{"formula": "CuO", "sg": "P42/mmc", "case": "(101) surface, 7.7 Å film", "xc": "RPBE", "D(E) averaged from about 0.2 eV below to about 0.2 eV above EF [states/eV per atom]": 0.721}
{"formula": "AuInNiSn(11-20) slab", "sg": "P3m1", "case": "8.4 Å thick layer", "xc": "vdW-DF2", "D(E) averaged from about 0.2 eV below to about 0.2 eV above EF [states/eV per atom]": 0.591}
{"formula": "MoTaZr(010) slab", "sg": "Cmmm", "case": "6.9 Å thick layer", "xc": "WC", "D(E) averaged from about 0.2 eV below to about 0.2 eV above EF [states/eV per atom]": 1.511}
{"formula": "CeLaAl2Si2", "sg": "Imm2", "case": "(010) surface, 4.3 Å film", "xc": "DFT-PBE", "remark": "doubtful", "D(E) averaged from about 0.2 eV below to about 0.2 eV above EF [states/eV per atom]": 1.810}
{"formula": "3R-tantalum disulfide", "case": "two-dimensional (2D) nanosheet, 3-layer slab", "xc": "DFT-r2SCAN", "D(E) averaged from about 0.2 eV below to about 0.2 eV above EF [states/eV per atom]": 0.714}
{"formula": "In (indium)", "sg": "Im-3m", "case": "(111) slab, 20.4 Å thick layer", "xc": "DFT (LDA)", "remark": "doubtful", "D(E) averaged from about 0.2 eV below to about 0.2 eV above EF [states/eV per atom]": 0.448}
{"formula": "As2Ru2Sr(100) slab", "sg": "I4/mmm", "case": "4.2 Å thick layer", "xc": "DFT (LDA)", "D(E) averaged from about 0.2 eV below to about 0.2 eV above EF [states/eV per atom]": 0.850}
{"formula": "SSeTi", "sg": "P3m1", "case": "two-dimensional (2D) nanosheet, 2-layer slab", "xc": "optB88-vdW", "D(E) averaged from about 0.2 eV below to about 0.2 eV above EF [states/eV per atom]": 0.231}
{"formula": "WC-type niobium nitride(11-20) slab", "case": "8.9 Å thick layer", "xc": "DFT-PBE", "D(E) averaged from about 0.2 eV below to about 0.2 eV above EF [states/eV per atom]": 0.573}
{"formula": "Hf3S3Se5Ta", "sg": "Pm", "case": "two-dimensional (2D) nanosheet, 2-layer slab", "xc": "DFT (LDA)", "D(E) averaged from about 0.2 eV below to about 0.2 eV above EF [states/eV per atom]": 0.289}
{"formula": "AgAl4Co", "sg": "R-3m", "xc": "DFT-r2SCAN", "D(E) averaged from about 0.2 eV below to about 0.2 eV above EF [states/eV per atom]": 0.490}
{"formula": "trigonal iridium ditelluride", "case": "two-dimensional (2D) nanosheet, 2-layer slab", "xc": "DFT-PBE", "D(E) averaged from about 0.2 eV below to about 0.2 eV above EF [states/eV per atom]": 0.718}
{"formula": "CN4Nb5(110) slab", "sg": "I4/m", "case": "4.9 Å thick layer", "xc": "DFT-r2SCAN", "D(E) averaged from about 0.2 eV below to about 0.2 eV above EF [states/eV per atom]": 0.451}
{"formula": "NbSTe", "sg": "R3m", "case": "two-dimensional (2D) nanosheet, 4-layer slab", "xc": "PBE+D3(BJ)", "D(E) averaged from about 0.2 eV below to about 0.2 eV above EF [states/eV per atom]": 1.005}
{"formula": "face-centered cubic palladium(001) slab", "case": "9.8 Å thick layer", "xc": "PBE+SOC", "D(E) averaged from about 0.2 eV below to about 0.2 eV above EF [states/eV per atom]": 2.054}
{"formula": "ordered Hf0.5Ti1.5N(010) slab", "sg": "Amm2", "case": "13.9 Å thick layer", "xc": "DFT-PBEsol", "D(E) averaged from about 0.2 eV below to about 0.2 eV above EF [states/eV per atom]": 0.690}
{"formula": "TiIrSi2", "sg": "P21/m", "xc": "DFT-PBEsol", "D(E) averaged from about 0.2 eV below to about 0.2 eV above EF [states/eV per atom]": 0.538}
{"formula": "AgCoCu2(11-20) slab", "sg": "P-6m2", "case": "3.9 Å thick layer", "xc": "DFT-r2SCAN", "D(E) averaged from about 0.2 eV below to about 0.2 eV above EF [states/eV per atom]": 0.405, "near-EF spin polarization [%]": -37.50, "highest spin magnetic moment among all atomic sites [μ_B]": 2.003}
{"formula": "Ir3O8Ru(010) slab", "sg": "Cmmm", "case": "9.5 Å thick layer", "xc": "DFT-PBEsol", "D(E) averaged from about 0.2 eV below to about 0.2 eV above EF [states/eV per atom]": 0.734}
{"formula": "SnSb (tin antimonide)", "case": "(100) slab, thickness ≈ 15 Å", "xc": "DFT-PBEsol", "remark": "doubtful", "D(E) averaged from about 0.2 eV below to about 0.2 eV above EF [states/eV per atom]": 0.436}
{"formula": "Ni3Te2", "sg": "P21/m", "xc": "DFT-PBE", "D(E) averaged from about 0.2 eV below to about 0.2 eV above EF [states/eV per atom]": 0.885}
{"formula": "GeLi2Zn", "sg": "F-43m", "xc": "PBE+D3(BJ)", "remark": "doubtful", "D(E) averaged from about 0.2 eV below to about 0.2 eV above EF [states/eV per atom]": 0.030}
{"formula": "ZrN", "sg": "P63/mmc", "case": "(10-10) surface, 11.0 Å film", "xc": "DFT-PBEsol", "D(E) averaged from about 0.2 eV below to about 0.2 eV above EF [states/eV per atom]": 0.370}
{"formula": "Pb2Rh(101) slab", "sg": "I4/mcm", "case": "4.4 Å thick layer", "xc": "DFT-PBEsol", "D(E) averaged from about 0.2 eV below to about 0.2 eV above EF [states/eV per atom]": 0.830}
{"formula": "Fe2GeSi", "sg": "Pmn21", "case": "(010) surface, 5.5 Å film", "xc": "DFT-PBEsol", "D(E) averaged from about 0.2 eV below to about 0.2 eV above EF [states/eV per atom]": 0.763, "near-EF spin polarization [%]": -37.93, "highest spin magnetic moment among all atomic sites [μ_B]": 2.051}
{"formula": "orthorhombic palladium monogermanide(001) slab", "case": "9.3 Å thick layer", "xc": "DFT-PBEsol", "remark": "doubtful", "D(E) averaged from about 0.2 eV below to about 0.2 eV above EF [states/eV per atom]": 0.469}
{"formula": "CoFePd2(110) slab", "sg": "Pmmm", "case": "4.4 Å thick layer", "xc": "DFT-r2SCAN", "D(E) averaged from about 0.2 eV below to about 0.2 eV above EF [states/eV per atom]": 0.524, "near-EF spin polarization [%]": -40.19, "highest spin magnetic moment among all atomic sites [μ_B]": 3.367}
{"formula": "C3PbSi3Sn", "sg": "P3m1", "case": "two-dimensional (2D) nanosheet, layer count 1", "xc": "PW91", "remark": "doubtful: the k-mesh, or the interpolation on it, may be too coarse", "D(E) averaged from about 0.2 eV below to about 0.2 eV above EF [states/eV per atom]": 0.228}
{"formula": "PdSe2 (palladium diselenide)", "sg": "Pa-3", "case": "(100) slab, 6.2 Å thick layer", "xc": "DFT-PBE", "D(E) averaged from about 0.2 eV below to about 0.2 eV above EF [states/eV per atom]": 0.241}
{"formula": "delta-tungsten mononitride", "xc": "DFT-PBEsol", "D(E) averaged from about 0.2 eV below to about 0.2 eV above EF [states/eV per atom]": 0.512, "average band velocity magnitude at EF [10⁵ m/s]": 7.066}
{"formula": "FeB", "sg": "Pnma", "case": "(001) surface, 4.0 Å film", "xc": "revPBE", "D(E) averaged from about 0.2 eV below to about 0.2 eV above EF [states/eV per atom]": 0.379, "near-EF spin polarization [%]": -34.24, "highest spin magnetic moment among all atomic sites [μ_B]": 2.279}
{"formula": "InTe (indium monotelluride)", "sg": "Fm-3m", "case": "(110) slab, 4.4 Å thick layer", "xc": "DFT (LDA)", "remark": "doubtful", "D(E) averaged from about 0.2 eV below to about 0.2 eV above EF [states/eV per atom]": 0.472}